Simulation summary

At the r2SCAN level, Au2InY2(1 1 1) surface [P4/mbm] shows an electron work function of 3.46 eV.
At the PBEsol level, Au2Ti [I4/mmm] shows a magnetic moment per atom of 0.00 μB per atom.
According to r2SCAN+rVV10, AsNaTe2 [R-3m] has a formation energy per atom of -0.41 eV per atom.
According to r2SCAN, Al10LaRu2 [Cmcm] has a modulus of elasticity in shear of 80 GPa and a Young's modulus of 196 GPa.
At the full matrix elements in PBEsol, on HSE06's bands level, BaO3Zn2 [Immm] shows a μn computed using full matrix elements of 120 cm²/(V s).
According to r2SCAN, the (011) surface of Y2Rh3Ga5 [Ibam] has a specific surface energy of 1.47 J m-2.
At the r2SCAN level, perovskite CaHfO3(0 1 0) surface shows a specific surface energy of 1.38 J m-2.
According to HSE06, Al2Ca6O [C2/m] (remark: without scattering by electrons or spins, k-mesh untested; metallic, and in good metals electrons carry most of the heat; the lattice part leaves out scattering by electrons, so may be too high) has a BTE-calculated a-axis lattice thermal conductivity κL at T = 300 K at the HSE06 level of 1.90 W/(m K), a phononic thermal conductivity κph parallel to the crystallographic b axis at 300 K from the BTE at the HSE06 level of 1.61 W/(m K), a κL along c at 300 K (HSE06, phonon BTE) of 1.62 W/(m K), an isotropic average of κl at 300 K in the absence of isotopic disorder (HSE06 Boltzmann transport calculation) of 1.77 W/(m K) and a κL along the highest-κL direction (BTE, HSE06, 300 K) of 2.06 W/(m K).
According to r2SCAN, HfO8Zr3 [I-42m] has a magnetic moment per atom of 0.00 μB per atom.
According to r2SCAN, BiO19Ta7 [P-6c2] has a mass density of 8.78 g/cm3, a decomposition energy ΔEd (compound minus competing phases) of -10 meV atom⁻¹ and an E_coh of 7.10 eV per atom.
At the r2SCAN level, Be2MgSe3 [Cc] shows a modulus of elasticity in shear of 36 GPa and a Young's modulus of 91 GPa.
According to r2SCAN, Al3InN4 [Cm] has a magnetic moment per atom of 0.00 μB per atom.
At the r2SCAN level, CrGaO3 [R-3] shows a modulus of elasticity in shear of 107 GPa and a Young's modulus of 278 GPa.
According to r2SCAN, CdHf3N [Cmcm] has a magnetic moment per atom of 0.00 μB per atom.
At the r2SCAN, from the optical spectrum level, CuGa2Rh [Cmme] shows an ωp,intra of 2.28 eV.
At the r2SCAN level, CsHO4SiSr(1 0 -1) surface [P21] shows a VBM depth below vacuum of 4.17 eV.
According to Boltzmann equation in r2SCAN, Al4GaSb5 [R3m] (temperature: 300) has an average lattice thermal conductivity at 300 K from the Boltzmann transport equation with r2SCAN of 38.18 W/(m K), a κ_lat along the lowest-conductivity axis (T = 300 K, r²SCAN) of 28.82 W/(m K), an anisotropy factor κ_lat(max)/κ_lat(min) at T = 300 K from the BTE with the r2SCAN meta-GGA of 1.49, a mean relative spectral width of the phonon modes at 300 K from Boltzmann transport theory at the r²SCAN level of 0.27 % and an off-diagonal share of the lattice thermal conductivity at 300 K from r2SCAN Boltzmann transport of 0.25 %.
At the r2SCAN level, TlSe-type TlInS2 [I4/mcm] shows a modulus of elasticity in shear of 13 GPa and a Young's modulus of 34 GPa.
According to HSE06, PbS [Pnma] has a computed band gap of 1.69 eV. In the lab, PbS (Fm-3m) shows a band gap of 0.41 eV (direct).
At the r2SCAN level, Bi2Cs5(0 1 1) surface [Ibam] (remark: perhaps lowered by a distortion) shows a specific surface energy of 0.17 J m-2.
According to r2SCAN+rVV10, ZrGe2O6 [P-31m] has a formation energy per atom of -2.51 eV per atom.
According to r2SCAN, LuMgAg [P-62m] has a formation energy per atom of -0.24 eV per atom.
According to PET-OMat, by classical dynamics, AsNd3Se2 [Immm] (temperature: 1200) has an average linear CTE (300–1200 K, MD with a universal MLIP) of 14.0 ppm/°C.
At the TASK level, MgCdSi2P4 [I-4] shows a computed Eg^dir − Eg (TASK) of 0.00 eV.